Al₀.₆₇Sc₀.₃₃N, layered hexagonal, buckling suppressed by constraint, Gd dopant on 16.7% of cation sites, zero stress, one Al₂₄Sc₁₆Gd₈N₄₈ special quasirandom structure (SQS) by DFT-r2SCAN (remark: not checked against measurements) => lattice parameter a 3.548 angstrom, c-axis lattice constant 4.532 angstrom
polar orthorhombic (Pca21) Hf0.5Zr0.5O2 with Y on 12.5% of the cation sites and Nb on 12.5% of the cation sites, stress-free, one quasi-random Hf12Zr12Y4Nb4O64 cell by DFT-r2SCAN (remark: not checked against measurements) => lattice parameter a 5.286 angstrom, lattice constant b 5.071 angstrom, c-axis lattice constant 5.102 angstrom